Computed values

Fe1 Ni1 Si4 (112) (space group P4/mmm), non-spin-polarized by DFT-r2SCAN => work function 4.8 eV
Ba1 Pt1 Sb1 (110) (space group I41md) by DFT-r2SCAN => work function 3.4 eV
SrZr2N3 (space group P-3m1), (01-12) surface by DFT-r2SCAN => work function 1.6 eV
Al1 Ir2 O6 (110) (space group Pbcn) by DFT-r2SCAN => work function 6.7 eV
Sc3Nb2Bi3 (space group P63/mcm), (11-20) surface by r2SCAN+rVV10 => work function 3.4 eV
VAs2 (space group I4/mcm), (110) surface by DFT-r2SCAN => work function 5.1 eV
beta-RhBi2 (100) by optB86b-vdW => work function 4.0 eV
Cu4 Mg1 Sc5 (201) (space group P4/m) by DFT-r2SCAN => work function 3.6 eV
P2 Sn1 Zn1 (0001) (space group P-3m1) by DFT-r2SCAN => work function 6.0 eV
Au6 Ta8 W7 (001) (space group I4/mmm) by DFT-r2SCAN => work function 5.0 eV
Ni3 Pt7 (11-2) (space group C2/m) by DFT-r2SCAN => work function 5.3 eV
Ba4ZnO (space group P4/nmm), (110) surface by DFT-r2SCAN => work function 2.4 eV
Hf3 Se2 (001) (space group I4/mmm) by r2SCAN+rVV10 => work function 4.0 eV
Ba2 Pt1 (0001) (space group P-3m1) by r2SCAN+rVV10 => work function 2.6 eV
Ga2 Mg1 Ni1 (130) (space group Cmcm), non-spin-polarized by r2SCAN+rVV10 => work function 4.2 eV
Al1 Hf1 Pt5 (112) (space group P4/mmm) by DFT-r2SCAN => work function 5.1 eV
In3 Pd4 Ti1 (001) (space group Pmmn) by DFT-r2SCAN => work function 4.6 eV
Ba5 Ga2 (100) (space group Ibam) by DFT-PBEsol => work function 2.3 eV
Cu2 Mg3 (100) (space group P4132) by DFT (LDA) => work function 3.9 eV
Ra2 S1 (01-13) (space group P-3m1) by r2SCAN+D4 => work function 2.3 eV
Heusler Co2HfGa (210) by DFT-r2SCAN => work function 4.0 eV
Na1 O3 Ti2 (01-11) (space group P-3m1) by DFT-r2SCAN => work function 2.1 eV
Ag2 Co2 Se1 Te5 (021) (space group Pmmn) by DFT-r2SCAN => work function 5.0 eV
Sc2TaS6 (space group R-3), (11-23) surface by vdW-DF-cx => work function 6.2 eV